Simulation summary

formula	functional	remark	cv (harmonic, 100 K) [J g⁻¹ K⁻¹]	cv (harmonic, 150 K) [J g⁻¹ K⁻¹]	cv (harmonic, 200 K) [J g⁻¹ K⁻¹]	cv (harmonic, 250 K) [J g⁻¹ K⁻¹]	cv (harmonic, 300 K) [J g⁻¹ K⁻¹]	cv (harmonic, 400 K) [J g⁻¹ K⁻¹]
a-B28C72 (2.901 g/cm3)	r2SCAN+rVV10	a learned potential made the glass	0.0907	0.236	0.418	0.612	0.800	1.12